Computed values

r2SCAN predicts that the iridium palladium germanide IrPd3Ge4 (Pm) has a lattice constant a of 5.717 Å, a lattice constant b of 3.568 Å, a lattice constant c of 6.264 Å, a density of 10.42 g/cm³, a mean distance to the nearest neighbour of 2.475 Å and a β of the conventional cell of 90.21 °. r2SCAN predicts that the barium scandium tantalum oxide Ba2ScTaO6 (P4/mmm) has a lattice constant a of 4.108 Å, a lattice constant c of 8.335 Å, a density of 7.043 g/cm³ and a mean distance to the nearest neighbour of 2.173 Å.